formula; space group; case; functional; cubic forces at classical thermal displacements percent of harmonic; four phonon percent of heat carrying phonons scattering; tunnelling percent of conductivity
CaYMo2O8; I-4, No. 82; calculated at 600 K; r²SCAN+U; 21; 9; 35
Sr3Y2Ge3O12; Ia-3d; at 300 K; r²SCAN; 16; 4; 19